Calculated properties

crystal	symmetry	system	theory	remark	result
the gas-phase dissociative electron attachment e⁻ + NbF4(OiPr) → NbF3(OiPr)⁻ + F	-	-	ωB97M-V//ωB97X-D3(BJ)	not checked against measurements	thermodynamic energy threshold E_thr at 0 K 4.10 eV
bare (100) face of Ge with tilted dimers in p(2×2) periodicity	-	one impact of a neutral 50 eV Ar atom, incident along the surface normal, on a trajectory passing 0.78 Å from the Ge atom 3.0 Å below the top and 1.28 Å from the Ge atom 4.4 Å below the top, substrate at 0 K, depth measured down from the topmost host atom, negative above it	r2SCAN molecular dynamics	one trajectory, not a mean	rise in potential energy 650.1 fs into the simulation 21.28 eV; rise in potential energy 692.1 fs into the simulation 19.49 eV
Si3N4 on the polar planes of Al0.25Ga0.75N	-	N atom (bonded to 4 Si at 1.73 to 1.97 Å; 3.0 Å from the defect's centre; 4.1 Å into the amorphous Si3N4 from the interface at the N face (000-1) of Al0.25Ga0.75N) at interstitial H (charge -1; 5.4 Å into the amorphous Si3N4 from the interface at the N face (000-1) of Al0.25Ga0.75N) in a stack	HSE06 ΔSCF	atoms' shifts narrowly missed their lab check; one small model of the interface; includes a wider rearrangement of the stack; includes this model's interface dipole	shift in the nitrogen 1s core-electron binding energy from its mean inside the pristine Al0.25Ga0.75N 1.04 eV
thermal ALD of NiAl on Al-terminated NiAl(100) from NiCp(NO), then AlH3(N(CH3)3)	-	doses: 10 Pa for 2 s then 100 Pa for 10 s, with 5 s purges	a mean-field microkinetic model on rev-vdW-DF2 (worse than guessing on published processes)	this model missed its lab check; growth from the precursor alone may be false; the precursor already loosens a ligand as it lands; the model has no sink for the precursor's carbon, so any that stays limits growth; saturation is unsure, as dense layers rebuild the surface; the cycles deposit an excess of the co-reactant's metal, with solid Al2O3 favoured; the co-reactant alone keeps depositing its own metal	net number of Al atoms deposited per unit area per cycle at 400 °C 1.1e+07 atoms/nm²; net number of Ni atoms deposited per unit area per cycle at 400 °C 0.026 atoms/nm²
OH-terminated α-cristobalite SiO2(101) with 4.9 single Si-OH groups per nm²	-	band of the Si-O stretch of OH bonded to La and Si (2 modes per cell) at the reacting site before the step La-O-H* + Hf(NMe2)4 → La-O-Hf(NMe2)3* + HNMe2 (earlier: LaCp3 binds at O-H and loses Cp as CpH, then H2O replaces the grafted group's Cp with OH, releasing CpH (twice)), A_cell = 1.6 nm²	r2SCAN+rVV10	other bonds also changed, which the equation doesn't show	average interatomic distance in the bonds that stretch 1.626 angstrom; Cartesian interatomic force constant along the bond 25.7 eV/Å²; contribution of the assigned motion to the band 80 %
β-Si3N4 (0001) facet functionalized with NH2 at 6.0/nm² and NH at 6.0/nm²	-	C atom (in C2H7NSi; bonded to 3 H and N; one of 2 alike) of the adsorbed product of the step N-SiH(NMe2)2* + H → N-SiH(NMe2)* + HNMe2 (earlier: SiH(NMe2)3 binds at N-H and loses NMe2 as HNMe2), θ = 0.67 nm⁻²	HSE06 ΔSCF on r2SCAN+rVV10 geometries	its lab check passed, but had no case like this; the product may have lower forms	binding energy E_b of the carbon 1s level with respect to the vacuum level of the surface without adsorbates (calibrated to one measured line) 290.08 eV
gas-phase reaction Nb((CH3)3CN)(N(CH3)2)3 + N2H4 → Nb((CH3)3CNH)(N(CH3)2)3(NH2NH)	-	-	ωB97X-D3(BJ)	-	Hirshfeld partial charge on the Nb atom of the first reactant 0.78 e; length of the reacting H–N bond in the second reactant 1.02 angstrom; Mayer bond index for the H-N bond that reacts in the second reactant 0.99
indium zinc oxide (amorphous, 1 In per 3 Zn)	-	O atom (bonded to 1 In and 3 Zn; 3.01 Å from the defect) at an O vacancy (charge +2; the missing O was bonded to 2 In and 1 Zn; nearest metals In at 2.4 Å, In at 2.4 Å, Zn at 2.7 Å, Zn at 3.0 Å and Zn at 3.4 Å)	LAK on r2SCAN geometries	such values missed their lab check; a learned potential made the glass	C_Q (e²qQ/h) of ¹⁷O 2.35 MHz
MoSi2	I4/mmm	vacancy-assisted zirconium migration, Mo-site substitutional–vacancy pair, vacancy also on the Mo site	PBEsol on r2SCAN geometries	not checked against measurements; an upper bound; activation energies built on it missed their lab check	migration barrier within the (001) plane 5.98 eV; highest saddle-point energy for solute jumps, relative to the most stable solute–vacancy pair 3.83 eV
bare bixbyite Y2O3(111)	-	surface Y atom (bonded to 5 O, and to O of the adsorbate; 0.8 Å below the adsorbate-free surface's top heavy atom; one of 2 alike) beside reacted MeOH (split into CH3O (on Y) and H (on O)), coverage 0.52 per nm²	HSE06 ΔSCF on r2SCAN+rVV10 geometries	its lab check passed, but had no case like this; its calibration, in a metal, may not carry over; other products may be lower; less sure for a transition metal in a compound	binding energy E_b of the yttrium 3d5/2 level with respect to the vacuum level of the surface without adsorbates (calibrated to one measured line) 161.17 eV
interstitial H in a non-crystalline In-Mg-Zn mixed oxide (In:Mg:Zn = 3:1:2 by moles of metal)	-	site average	HSE06 (relaxed in HSE06) + transition-state theory with r2SCAN prefactors	a learned potential made the glass; not checked against measurements; in r2SCAN it would probably ionise first at some sites	log10 k_hop(100 °C) in s⁻¹, minimum-E_a H migration between metal cations, defect charge -1 3.8; log10 k_hop(250 °C) in s⁻¹, minimum-E_a H migration between metal cations, defect charge -1 6.6; log10 k_hop(400 °C) in s⁻¹, minimum-E_a H migration between metal cations, defect charge -1 8.1
Au	Fm-3m	Si on Au's site at the coherent twin boundary on (111)	r2SCAN (VASP)	-	Bader charge on Si at the site closest to the fault plane 0.6 e; distance from Si on the site closest to the fault plane to its nearest Au neighbor 2.879 angstrom; off-center displacement of Si at the site closest to the fault plane 0.00 angstrom; net atomic charge of Si from Bader analysis, far from the fault 0.6 e; minimum Si–Au distance far from the fault plane 2.878 angstrom; Si off-site displacement (far from the fault plane) 0.00 angstrom
Si-rich a-SiN:H with 13 at.% H (Si52N56H16 model)	-	one HF molecule, at the minimum-energy site of one simulation cell, centre 2.32 Å from the closest atom of the guest-free glass, closest contact H···N = 1.67 Å	PBE0-D3(BJ) on r2SCAN+rVV10 geometries	not checked against measurements; the glass is a bond-switching model; for the intact gas, which may also react with the glass	energy of solution from the gas phase (negative if energetically favourable) -0.65 eV
Si DB (Si2O≡Si•) near the Si(001)/nitrided SiO2/HfO2 interface	-	0.4 Å into the Si from interface 1, the upper (001) face of Si against SiO2, total charge 0, reaction: Si• + H2 → Si-H + H	LC-ωPBE	one path at one site in one model; the same calculation in HSE06 missed its lab check	ΔE_rxn (separated reactants → separated products) 0.78 eV
gas-phase dissociative ionization e⁻ + NiCl2(tmeda) → NiCl2⁺ + tmeda + 2 e⁻	-	tmeda: tetramethylethylenediamine	PBE0-D3(BJ)//ωB97X-D3(BJ)	not checked against measurements; a ground state's spin is unsure	thermodynamic energy threshold E_thr at 0 K 13.59 eV
hexagonal La2O3	-	interstitial oxygen adjacent to germanium incorporated on the lanthanum sublattice, charge 0, spin 1/2, about C1 symmetry, nucleus: Ge with 4 O at 1.76 to 1.78 Å, part of the defect, 3.1 Å from the atom with the most spin	r2SCAN on HSE06 geometries	this charge is never the stable one	C_Q(⁷³Ge) -10.6 MHz; atomic spin population (Voronoi partitioning) -0.003 electrons
AlTi2C	P63/mmc	cleavage on the (10-10) plane, MAX-phase structure, a corrugated cut whose sides interlock by 0.88 Å, with Al outermost on both sides	r2SCAN	r2SCAN probably overstates the clean faces' magnetism; this cut was chosen for its relaxed work, and a flat one may break fewer bonds	unrelaxed separation energy at an opening displacement of 0.15 Å 0.138 J/m2; unrelaxed separation energy at an opening displacement of 0.3 Å 0.469 J/m2; unrelaxed separation energy at an opening displacement of 0.45 Å 0.898 J/m2; unrelaxed separation energy at an opening displacement of 0.56 Å 1.237 J/m2; unrelaxed separation energy at an opening displacement of 0.6 Å 1.362 J/m2; unrelaxed separation energy at an opening displacement of 0.8 Å 1.962 J/m2
added In atom in a-HfO2	-	charge state +2, averaged over the lowest-energy site in each cell	r2SCAN	a learned potential made the glass; charge or spin leaves the guest in some cells	atoms-in-molecules (AIM) charge on In 1.54 e; total magnetisation 1 μ_B
cubic BAs	F-43m	C on As's site next to interstitial H, charge 0, C3v symmetry, local vibrational mode: the highest of 9, mainly a stretch of C-H	HSE06 at r2SCAN's lattice	rough, as the stretch pulls hard on its neighbours	harmonic frequency calculated in the 64-atom host supercell with one k-point 1936 cm-1
a-HfO2 on a-Al2O3	-	O atom (bonded to 3 Hf at 2.03 to 2.18 Å; 3.8 Å from the defect's centre; 3.9 Å into the amorphous HfO2 from the interface) at an O vacancy (charge -2; 0.5 Å into the amorphous HfO2 from the interface) in a stack	PBEsol ΔSCF on HSE06 geometries	atoms' shifts narrowly missed their lab check; one small model of the interface; includes a wider rearrangement of the stack	ΔE_B(O 1s) referenced to the average line position inside the a-HfO2 layer without the defect -0.37 eV; initial-state (IS) core-level shift ΔE_IS of O 1s, with the mean binding energy inside the defect-free amorphous HfO2 taken as zero -0.19 eV; final-state contribution to the O 1s core-level shift relative to the mean line inside defect-free amorphous HfO2 -0.18 eV
gallium zinc oxide (amorphous, 1 Ga per 2 Zn)	-	Zn atom (bonded to 4 O; 3.09 Å from the defect) at an O vacancy (charge 0; the missing O was bonded to 4 Zn; nearest metals Zn at 1.5 Å, Zn at 1.6 Å, Zn at 1.9 Å, Zn at 2.2 Å and Zn at 3.1 Å)	HSE06 on r2SCAN geometries	such values missed their lab check; a learned potential made the glass	nuclear quadrupole coupling constant C_Q of ⁶⁷Zn 32.8 MHz
S on Si's site with added H near the interface of SiO2 on Si0.75Ge0.25(001) strained to Si	-	at a depth of 3.9 Å in the Si0.75Ge0.25 from interface 1	HSE06	one site in one model	net magnetic moment (spin only) in charge state +1 0.00 μ_B
amorphous In-Zn oxide (In:Zn = 2:1)	-	O atom (bonded to 3 In and 1 Zn; 2.85 Å from the defect) at an O vacancy holding one H (charge +1; as H on metal; the missing O was bonded to 3 In; nearest metals In at 2.0 Å, In at 2.3 Å, In at 3.4 Å, In at 3.6 Å and In at 3.8 Å)	r2SCAN	not checked against measurements; a learned potential made the glass; without the cell's charged background, about 0.2 eV higher per unit of positive charge; with the core hole its sign may differ	initial-state chemical shift of the O 1s binding energy from its mean in the defect-free film -0.09 eV; initial-state O 1s core-level binding energy shift relative to the same atom in the defect-free structure 0.12 eV
a free-standing (0001) film of 7 cation layers cut from wurtzite (P63mc) AlN	-	2×2 cell, with 3 × (OH⁻ added on the positive face and H⁺ added on the negative face), doped with 1 In for Al per 33 Å² cell, dopants in the middle layers	one-shot HSE06 on r2SCAN+rVV10 orbitals and geometries	not checked against measurements	solution energy (taking up wurtzite InN and giving off wurtzite AlN) 0.770 eV per In